DFT (PBEsol) run on hexagonal TiVB4 [#191], superlattice with 1/1 periodicity (remark: doubtful: two programs disagree under PBEsol) finished: basal-plane ρe-ph at room temperature = 7.130 micro-ohm cm, phonon-induced electrical resistivity in the c direction at room temperature = 8.164 micro-ohm cm
DFT (PBEsol) run on tetragonal TiAl2Si [#119], cell parameters taken from ZrAl2Si (remark: doubtful) finished: basal-plane ρe-ph at room temperature = 46.87 micro-ohm cm, phonon-induced electrical resistivity in the c direction at room temperature = 110.5 micro-ohm cm, electron-phonon coupling parameter = 0.261, average distance an electron travels between collisions at room temperature = 8.035 nm
r2SCAN meta-GGA run on AuInSn [P63mc] finished: basal-plane ρe-ph at room temperature = 21.31 micro-ohm cm, phonon-induced electrical resistivity in the c direction at room temperature = 29.44 micro-ohm cm, electron-phonon coupling parameter = 0.986, average distance an electron travels between collisions at room temperature = 4.688 nm
r2SCAN meta-GGA run on W2Ir3Zn [P4/mmm] finished: basal-plane ρe-ph at room temperature = 8.302 micro-ohm cm, phonon-induced electrical resistivity in the c direction at room temperature = 11.66 micro-ohm cm, electron-phonon coupling parameter = 0.372, average distance an electron travels between collisions at room temperature = 13.11 nm
DFT (PBEsol) run on Ti2AlC MAX phase finished: basal-plane ρe-ph at room temperature = 8.361 micro-ohm cm, phonon-induced electrical resistivity in the c direction at room temperature = 34.09 micro-ohm cm, electron-phonon coupling parameter = 0.151, average distance an electron travels between collisions at room temperature = 15.94 nm; vs measured: resistivity 40 μΩ cm (ceramic)
DFT (PBEsol) run on trigonal HfZrSnC [#164] (remark: doubtful) finished: basal-plane ρe-ph at room temperature = 14.30 micro-ohm cm, electron-phonon coupling parameter = 0.414, average distance an electron travels between collisions at room temperature = 9.549 nm
DFT (PBEsol) run on tetragonal MoZnAl2 [#139] (remark: doubtful) finished: basal-plane ρe-ph at room temperature = 14.48 micro-ohm cm, phonon-induced electrical resistivity in the c direction at room temperature = 17.86 micro-ohm cm, electron-phonon coupling parameter = 0.079, average distance an electron travels between collisions at room temperature = 42.49 nm
DFT (PBEsol) run on hexagonal Mo6RuAlC4 [#187], cell parameters taken from Ti6RuAlC4 (remark: doubtful) finished: basal-plane ρe-ph at room temperature = 68.70 micro-ohm cm, phonon-induced electrical resistivity in the c direction at room temperature = 302.1 micro-ohm cm, electron-phonon coupling parameter = 1.396, average distance an electron travels between collisions at room temperature = 1.233 nm